Simulation summary

Within DD-PBE0, AlSiSe (space group #166) (fixed AlSiS cell) is found to have a theoretical lowest direct band-gap energy E_dir of 2.696 eV.

Ba2MnO3 (space group #71) was studied in r2SCAN+rVV10, where its net magnetic moment μ equals 0.56 Bohr magnetons per atom.

Within PET-OMat-S (machine-learned potential), NbAu3 (space group #123) is found to have a shear modulus (VRH average) of 36.73 GPa, a Young's modulus E in the Hill approximation of 101.8 GPa, an elastic stiffness coefficient c11 of 203.1 GPa, an elastic stiffness coefficient c12 of 103.5 GPa, an elastic stiffness coefficient c13 of 132.4 GPa and an elastic stiffness coefficient c33 of 189.5 GPa.

TiNb2Si2C5 (space group P3m1) was studied in LDA, where its DOS within ~0.2 eV of EF equals 0.378 states/eV per atom.

TiMoNi (space group #107) was studied in r²SCAN, where its room-temperature resistivity equals 32.7 μΩ·cm.

ordered TiGe0.5Si1.5 (space group #5) was studied in HSE06, where its theoretical Eg equals 0.00 eV.

Within PBEsol, ScVF6 (space group Fm-3m) is found to have an E_form of -3.39 eV atom⁻¹.

HgCl2 (space group #156) was studied in rVV10, where its frequency of the lowest Γ-point optical mode (negative values denote imaginary frequencies) equals 17.26 cm^-1.